Computed values

## CdIn2GeN4 [Pmn21]
DFT-HSE06 results
computed minimum vertical gap between the valence and conduction bands: 1.40 eV
computed band gap with SOC: 1.40 eV

## B3 zinc(II) oxide
DFT-HSE06 results
computed minimum vertical gap between the valence and conduction bands: 2.41 eV
observed: band gap 3.27 eV (zinc blende)

## Hf<sub>3</sub>SnO<sub>8</sub> [P-1, #2]
DFT-HSE06 results
computed minimum vertical gap between the valence and conduction bands: 5.05 eV
computed band gap with SOC: 5.05 eV

## Sr2ZnMoO6 [I4/m]
DFT-HSE06 results
computed minimum vertical gap between the valence and conduction bands: 3.79 eV